DFT results

## Al3LuSc2O9 [P3m1, no. 156]
MACE-MPA-0 (machine-learned potential) results
E_form: -3.18 eV atom⁻¹

## Cd3SnS3Se [P4/mmm, no. 123]
MS2 results
remark: doubtful: it includes the strain energy of another functional's geometry
E_form: -0.49 eV atom⁻¹

## BiMnF6 [R-3, no. 148]
DFT-LDA results
remark: doubtful: it includes the strain energy of another functional's geometry
E_form: -2.50 eV atom⁻¹

## CoSb3Se3S5 [Cm]
r²SCAN-L results
remark: doubtful: it includes the strain energy of another functional's geometry
E_form: -0.22 eV atom⁻¹

## Ga6AlAs6Sb [R3m, no. 160]
DFT (PBEsol) results
E_form: -0.29 eV atom⁻¹

## ScZr7 [Immm, no. 71]
OFR2 results
remark: doubtful: it includes the strain energy of another functional's geometry
E_form: 0.00 eV atom⁻¹

## Hf2Co2SiGe3 [Amm2, no. 38]
DFT (PBEsol) results
E_form: -0.46 eV atom⁻¹

## Na2LaScTe4 [P2/m, no. 10]
mBEEF results
E_form: -1.45 eV atom⁻¹